Calculated properties

At the DFT (LDA) level, FeCo6Ni5 in P3m1 shows a net magnetic moment of 1.26 μB per atom.

According to DFT-PBE, Cs2Ge2Cl3Br3 in Cm (pressure: 0.5 GPa) has a volume of 34.1 Å³ per atom.

At the DFT-PBEsol level, a free-standing 2D crystal of aluminium telluride shows a formation energy of -0.33 eV per atom.

At the DFT-PBEsol level, Ga3AlP3Sb in Pmm2 shows a formation energy of -0.32 eV per atom.